Calculated properties

niobium phosphide (NbP) (space group I41md) by DFT (LDA) → mean atomic volume 15.5 Å³/atom
Cu3MnSb2 (space group P4mm) by DFT (PBE) → unit cell dimension a 4.038 angstrom, lattice constant c 6.309 angstrom, density ρ 7.896 g/cm³, average nearest-neighbor distance ⟨d_NN⟩ 2.653 angstrom
CoMg2CdO4 (space group Pm) by DFT (PBEsol) → avg. NN distance at the Co site (4 neighbors) 1.989 angstrom
NbBaO3 (space group Pm-3m), under 20 GPa by PET-MAD-S 1.6 (machine-learned potential) → lowest zone-center optical phonon frequency (negative if imaginary) 166.9 cm-1